First-principles data

Ge, +0.75% (001) biaxial strain
functional: GFN1-xTB (tight binding)
calculated band gap: 0.00 eV